{"compound": "BeZn₂SeTe₂", "space_group": "P3m1, No. 156", "system": "(112̄0) surface plane, 6.1 Å thick", "method": "r²SCAN", "surface energy [J/m²]": 0.36}